monoclinic GeZr2O6 (Cm, #8) / DFT-PBEsol (remark: without LO-TO splitting) / highest Γ-point phonon frequency 769 1/cm
tetragonal Zr4TiGa (P4/mmm, #123) / hybrid DFT (HSE06) (remark: without LO-TO splitting) / highest Γ-point phonon frequency 219 1/cm
HfNiBi (F-43m), +3% biaxial strain in the (110) plane, other dimensions held / DFT (r2SCAN) (remark: without LO-TO splitting) / highest Γ-point phonon frequency 170 1/cm
tetragonal BaRu2Sb2 (I4/mmm, #139) / hybrid DFT (HSE06) (remark: without LO-TO splitting) / highest Γ-point phonon frequency 250 1/cm
orthorhombic CdMg2STe2 (C222, #21) / SevenNet-l3i5 (machine-learned potential) (remark: without LO-TO splitting) / highest Γ-point phonon frequency 284 1/cm
α-tetrafluoromethane, at 1 GPa / HSE06+D3 (remark: without LO-TO splitting) / highest Γ-point phonon frequency 1341 1/cm
tetragonal LaAgTe (P4/nmm, #129), -0.75% uniaxial strain along [100] / PET-MAD-S 1.6 (machine-learned potential) (remark: without LO-TO splitting) / highest Γ-point phonon frequency 135 1/cm
orthorhombic Ti5Ir (Cmmm, #65) / DFT-PBEsol (remark: without LO-TO splitting) / highest Γ-point phonon frequency 277 1/cm